crystal, space group, system, functional, remark, substitution energy E_sub [eV]
Hg3Cd2Se3Te2, "Cm, monoclinic", "Br(Se) center (site 3 of 3), 1 of 9 replaced", AM05, doubtful: it includes the strain energy of another functional's geometry, -0.21
MgHg3SeTe3, R3m, "S substituting for Te (next to 1 Hg and 3 Mg), 1 in 12", r2SCAN+D3(BJ)+SOC, -, -0.86
cadmium silicon diphosphide, "I-42d, tetragonal", "Mn(Si) center, 1 of 10 replaced", SevenNet-l3i5 (machine-learned potential), -, 0.85
Ba2Au4AgSi3, C222, "As substituting for Si (5-fold site), 1 in 9", HSE06 hybrid DFT, -, -0.76
stannite copper cadmium tin selenide, -, "C(Se) center, 1 of 16 replaced", DFT (PBEsol), -, 4.00
SnPbSe2, "P-1, triclinic", "Bi(Se) center (next to 2 Pb and 4 Sn), 1 of 12 replaced", r2SCAN meta-GGA, doubtful: it includes the strain energy of another functional's geometry, 1.63
Co7Ge3Si, P3m1, "Cu substituting for Co (next to 6 Co, 2 Ge and 3 Si), 1 in 21", DFT (PBEsol), -, 0.54
silicon(IV) oxide, "P2_1/c, monoclinic", "Ga(Si) center (site 3 of 4), 1 of 16 replaced", rev-vdW-DF2, doubtful: it includes the strain energy of another functional's geometry, 5.82
AlNiRh2, "P4/mmm, tetragonal", "Si(Al) center, 1 of 8 replaced", r2SCAN meta-GGA, doubtful: it includes the strain energy of another functional's geometry, 0.21
InCuSiTe4, "I-4, tetragonal", "Cd(In) center, 1 of 5 replaced", DFT (PBEsol), -, 0.31
tin ditelluride, "P6_3mc, hexagonal", "I(Te) center (site 1 of 2), 1 of 16 replaced", r2SCAN+rVV10, -, -0.91
Zr3YN4, "Pm-3m, cubic", "Sc(Zr) center, 1 of 12 replaced", HSE06 hybrid DFT, doubtful, -0.45